Computed values

[optB86b-vdW] YAu2Ga2 (I4/mmm), (100) surface, 7.9 Å film (remark: doubtful: it includes the strain energy of another functional's geometry): specific surface energy = 1.24 J m⁻²
[DFT (r2SCAN)] trigonal CaIr2O6 (10-11) surface (P-31m), d_slab = 13.2 Å (remark: doubtful): specific surface energy = 0.87 J m⁻²
[PET-OMat-S (machine-learned potential)] Ti4C2SSe (P-6m2), (11-20) surface, 8.0 Å film: specific surface energy = 1.97 J m⁻²
[DFT (PBEsol)] cubic UNi2Sn (110) surface, d_slab = 6.8 Å: specific surface energy = 1.58 J m⁻²
[DFT (r2SCAN)] tetragonal TiV (001) surface (P4/nmm), d_slab = 19.3 Å: specific surface energy = 1.54 J m⁻²
[SevenNet-l3i5 (machine-learned potential)] cubic Cs2TlMnCl6 (110) surface (Fm-3m), d_slab = 14.9 Å: specific surface energy = 0.08 J m⁻²
[optB86b-vdW] orthorhombic La2YRhPd2Sn3 (010) surface (Amm2), d_slab = 19.6 Å (remark: doubtful: it includes the strain energy of another functional's geometry): specific surface energy = 1.31 J m⁻²
[PET-OMat-S (machine-learned potential)] tetragonal BaCo2N2 (101) surface (I4/mcm), d_slab = 7.5 Å: specific surface energy = 0.85 J m⁻²
[DFT (r2SCAN)] cubic ZrAu2Ga (110) surface (Fm-3m), d_slab = 9.3 Å: specific surface energy = 1.12 J m⁻²
[DFT (r2SCAN)] hexagonal Mn (0001) surface (P63/mmc), d_slab = 15.9 Å: specific surface energy = 2.93 J m⁻²
[PET-MAD-S 1.6 (machine-learned potential)] tetragonal PbTe2 (100) surface (I4/mcm), d_slab = 10.3 Å: specific surface energy = 0.29 J m⁻²
[PET-MAD-S 1.6 (machine-learned potential)] rhombohedral CsClF6 (11-20) surface (R-3m), d_slab = 5.7 Å: specific surface energy = 0.13 J m⁻²
[DFT (r2SCAN)] orthorhombic CoNi3 (100) surface (Imm2), d_slab = 6.1 Å: specific surface energy = 2.47 J m⁻²
[PET-OMAD-S (machine-learned potential)] tetragonal Ca4BiTe2Br (100) surface (I4/mmm), d_slab = 9.4 Å: specific surface energy = 0.33 J m⁻²
[hybrid DFT (HSE06)] monoclinic In3Al2P5 (100) surface (C2), d_slab = 4.5 Å: specific surface energy = 1.07 J m⁻²
[hybrid DFT (HSE06)] ThPo2Br2 (C2/m), (110) surface, 11.8 Å film (remark: doubtful: it includes the strain energy of another functional's geometry): specific surface energy = 0.15 J m⁻²
[DFT (PBEsol)] Pd3Te2 (Cmcm), (110) surface, 11.1 Å film: specific surface energy = 0.83 J m⁻²
[DFT (r2SCAN)] hexagonal BaMg3 (10-11) surface (P63/mmc), d_slab = 8.2 Å (remark: doubtful: the cell, or its vacuum, may be too small for this result): specific surface energy = 0.42 J m⁻²
[DFT (PBEsol)] cubic Ba2TbSbO6 (110) surface (Fm-3m), d_slab = 6.0 Å: specific surface energy = 1.37 J m⁻²
[vdW-DF3-opt1] SrPdCuAsSb (P4/nmm), (100) surface, 6.8 Å film (remark: doubtful: it includes the strain energy of another functional's geometry): specific surface energy = 0.88 J m⁻²
[r2SCAN+rVV10] α-PbO2 (010) surface, d_slab = 5.9 Å: specific surface energy = 1.23 J m⁻²
[DFT (r2SCAN)] rhombohedral Sc2PBi (11-20) surface (R-3m), d_slab = 9.5 Å: specific surface energy = 1.21 J m⁻²
[DFT (PBEsol)] Al4PAsSb2 (Cm), (010) surface, 6.2 Å film: specific surface energy = 0.74 J m⁻²
[EAM (force field)] rhombohedral Co3AgCu3 (11-20) surface (R3m), d_slab = 3.8 Å: specific surface energy = 1.76 J m⁻²
[DFT (r2SCAN)] monoclinic BaAs2P (001) surface (C2/m), d_slab = 9.0 Å: specific surface energy = 0.56 J m⁻²
[DFT (r2SCAN)] Li4SeO5 (C2/c), (001) surface, 15.5 Å film: specific surface energy = 0.71 J m⁻²
[hybrid DFT (HSE06)] hexagonal Hf6ZrTi2 (10-10) surface (P6/mmm), d_slab = 8.4 Å (remark: doubtful: it includes the strain energy of another functional's geometry): specific surface energy = 2.10 J m⁻²
[mBEEF] Sr2Ni3 (Cmce), (110) surface, 6.7 Å film (remark: doubtful: it includes the strain energy of another functional's geometry): specific surface energy = 0.85 J m⁻²
[rev-vdW-DF2] tetragonal Y5Ir4In (110) surface (P4/mmm), d_slab = 7.1 Å (remark: doubtful: it includes the strain energy of another functional's geometry): specific surface energy = 1.43 J m⁻²
[WC] hexagonal NbV2 (10-10) surface (P63/mmc), d_slab = 4.4 Å (remark: doubtful: it includes the strain energy of another functional's geometry): specific surface energy = 3.01 J m⁻²
[hybrid DFT (HSE06)] rhombohedral HfPd3 (0001) surface (R-3m), d_slab = 4.6 Å (remark: doubtful: it includes the strain energy of another functional's geometry): specific surface energy = 1.66 J m⁻²
[HISS] SrCd2Ge2 (I4/mmm), (100) surface, 8.9 Å film (remark: doubtful: it includes the strain energy of another functional's geometry): specific surface energy = 0.71 J m⁻²